DFT results

According to r²SCAN, CaBe2Ge2-type Pd₂Sb₂Sr has a volumetric mass density of 7.70 g/cm^3, an E_compound − E_competing phases of -26 meV/atom, an E_coh of 3.85 eV per atom and an electronic density of states at the Fermi level N(EF) of 0.41 per eV per atom.
At the r2SCAN with independent particles and HSE06's gap, at 589 nm level, orthorhombic Ba2SiO4 [Pnma] (gap: HSE06, wavelength: 589, thickness: 500) shows a real part of the refractive index at 589 nm (provided the direct gap exceeds the photon energy) of 1.818 and a birefringence at 589 nm (if below the direct band gap) of 0.024.
According to r2SCAN's bands fitted to HSE06's (with spin-orbit coupling), Hg₂MgTe₃ [Cc] has an energy gap Eg of the band structure used, at the HSE06+SOC level of 0.77 eV.
At the a fit to the RPA's screening (on r2SCAN's bands) level, BiO₄Zr [P-1] shows an inverse screening length μ of 1.37 Å⁻¹.